First-principles data

rev-vdW-DF2 run on Pb2ZnO2Cl2 (space group C2/m) finished: hole mass (harmonic mean over directions) = 1.064 m_e
WC run on Y2TaNbN4O2 (space group Pm) finished: hole mass (harmonic mean over directions) = 0.912 m_e
HLE16 run on Sc4Si3GeO14 (space group P1) finished: hole mass (harmonic mean over directions) = 2.784 m_e
AM05 run on Cs2GeCl4Br2 (space group I4/mmm) (remark: doubtful) finished: hole mass (harmonic mean over directions) = 1.592 m_e
r2SCAN+D3(BJ) run on In2Te5 (diindium pentatelluride) (space group Cmc2_1) (remark: doubtful) finished: hole mass (harmonic mean over directions) = 0.380 m_e
vdW-DF3-opt2 run on Mg2Hg2SeTe3 (space group Pm) finished: hole mass (harmonic mean over directions) = 0.259 m_e
HISS run on Ca6S2OCl6 (space group P-31m) finished: hole mass (harmonic mean over directions) = 1.542 m_e
r2SCAN+D3(BJ)-ATM run on YSc3Al4O12 (space group Pm) finished: hole mass (harmonic mean over directions) = 1.115 m_e, energy of mixing from ScAlO3 and YAlO3 in the Pnma structure = 13.39 meV/atom
r2SCAN+D3(BJ)-ATM run on YScN2 (space group I41/amd) finished: hole mass (harmonic mean over directions) = 0.376 m_e
r2SCAN+D3(BJ) run on CaSb2O4 (space group C2/m), sheet, 1 layer finished: hole mass (harmonic mean over directions) = 0.913 m_e
HSE06 run on Mg4ZrTi3O12 (space group P-1) finished: hole mass (harmonic mean over directions) = 0.783 m_e
LAK run on Ge2TiSiO8 (space group Pmmm) finished: hole mass (harmonic mean over directions) = 1.567 m_e